crystal & symmetry & functional & result \\
\hline
trigonal SrCl₂·6H₂O & P321, #150 & r2SCAN+rVV10 & bulk modulus 25 GPa \\
monoclinic Au₈In₃ & C2/m, #12 & r2SCAN meta-GGA & permittivity at 633 nm (ε1) -19; permittivity at 633 nm (ε2) 14 \\
tetragonal BaAuInSn₂ & I4mm, #107 & r2SCAN meta-GGA & states at the Fermi level 0.35 per eV per atom \\
orthorhombic CaCu₆Al₆ & Immm, #71 & r2SCAN meta-GGA & permittivity at 633 nm (ε1) -4.2; permittivity at 633 nm (ε2) 19 \\